We ran MACE-MPA-0 (machine-learned potential) on Ga_Al in trigonal Al1 C2 Ta1 (P3m1, trigonal) (1/9 substitution) (remark: doubtful) and found that its substitution energy is 1.25 eV. We ran r2SCAN+D3(BJ) on a neutral S vacancy (site 1 of 7) in ZrSn3S7Se (P1) (24-atom cell, from the pure elements) (remark: doubtful: it includes the strain energy of another functional's geometry) and found that its formation energy is 1.91 eV. We ran DFT-PBEsol on the (100) orthorhombic Pt5 Ti1 surface (Cmmm, orthorhombic) (9.7 Å thick film) and found that its density of states within about 0.2 eV of the Fermi level is 0.794 states/eV per atom. We ran hybrid DFT (HSE06) on Mn_Ti in ilmenite-type NiTiO3 (dopant: Mn, 7.14%) (remark: not the ground state) and found that its lattice constant a is 5.013 Å, its lattice constant c is 13.78 Å, its mean distance from the doped site to its 6 nearest neighbours is 1.912 Å and its change in volume per atom is -0.423 %. We ran mTASK on As_Te in monoclinic Cs1 Hg1 Na1 Te2 (C2/m, monoclinic) (1/12 substitution) and found that its net spin moment of the cell is 1 μB and its largest spin moment on one atom is 0.409 μB. We ran PET-MAD-S 1.6 (machine-learned potential) on Mg3SnSTe3 (Cm) and found that its volume is 25.8 Å³ per atom. We ran MS2 on a two-dimensional structure of monoclinic Nb2 S6 Se4 Sn3 (Cm, monoclinic) (thickness of 2 layers) (remark: doubtful) and found that its electron affinity is 5.52 eV. In experiments on GeO2 (phase not stated), the density is 4.28 g/cm³. We ran DFT (r2SCAN) on β-cristobalite-type GeO2 (I-42d, tetragonal) and found that its lattice constant a is 5.058 Å, its lattice constant c is 7.533 Å, its density is 3.607 g/cm³, its mean distance to the nearest neighbour is 1.748 Å and its shortest distance between two atoms is 1.748 Å. When O_F in rhombohedral F6 Fr1 Rh1 (R-3, rhombohedral) (1/18 substitution) is calculated with HISS (remark: doubtful), the calculated widest gap near the Fermi level is 2.662 eV. We ran MACE-MPA-0 (machine-learned potential) on tetragonal Si1 Ta1 Ti1 (P4/mbm, tetragonal) and found that its formation energy is -0.63 eV per atom. We ran DFT (r2SCAN) on the (100) surface of CoPt2Ni4 (C2/m) (8.4 Å film) and found that its work function is 4.88 eV. When the (101) tetragonal ordered W1.5Mo0.5Cr surface (P4/mmm, tetragonal) (11.6 Å thick film) is calculated with BLYP, the work function is 3.85 eV. When a two-dimensional structure of trigonal Pb1 Se1 Te1 Zn1 (P3m1, trigonal) (thickness of 3 layers) is calculated with r2SCAN+rVV10 (remark: doubtful), the ionization potential is 5.30 eV. We ran DFT (r2SCAN) on a neutral Pb vacancy (site 6 of 7) in Pb7S4Se3 (Cm) (42-atom cell) and found that its mean outward shift of the defect site's first shell of neighbours is 0.105 Å and its largest shift of a host atom is 0.162 Å. When Ge_V in CsCl-type VRu (dopant: Ge, 12.5%) is calculated with PBEsol+DMFT, the largest lasting moment of a d shell in the paramagnet is 0.464 μB and the largest instantaneous moment of a d shell is 1.887 μB. We ran DFT-PBEsol on the (010) monoclinic Al2 Te3 surface (Cc, monoclinic) (12.7 Å thick film) and found that its ionization potential is 5.12 eV.